Compound & System & Functional & Remark & Defect-to-electrode electron transfer (Bader charge analysis) & Minimum Hf-Hf distance across the vacant site [Å] \\
\hline
oxygen vacancy in TiN(111)/a-HfO$_{2}$/TiN(111) stack (+5.2 O/nm²) & 4-fold Hf-coordinated site in a-HfO$_{2}$, 5.5 Å from the electrode's outermost plane at interface 1, 8.6×10¹³ cm⁻² & r2SCAN & one site in one model & 0.20 & 3.04 \\